First-principles data

Formula	Space group	Method	Result
tetragonal Ba-In-Bi compound Ba2InBi2	P4/mbm	r²SCAN+rVV10	avg. Bader charge (Ba) 1.23 e; avg. Bader charge (In) -0.41 e; avg. Bader charge (Bi) -1.02 e
MgHgSe2	Pmn21	r²SCAN+rVV10	avg. Bader charge (Mg) 1.65 e; avg. Bader charge (Hg) 0.44 e; avg. Bader charge (Se) -1.05 e
BaTaSbS6	P312	r²SCAN+rVV10	avg. Bader charge (Ba) 1.58 e; avg. Bader charge (Ta) 2.26 e; avg. Bader charge (Sb) 1.78 e; avg. Bader charge (S) -0.94 e
monoclinic lanthanum manganese oxide (La2MnO6)	C2/c	r²SCAN+U	avg. Bader charge (La) 2.19 e; avg. Bader charge (Mn) 2.02 e; avg. Bader charge (O) -1.07 e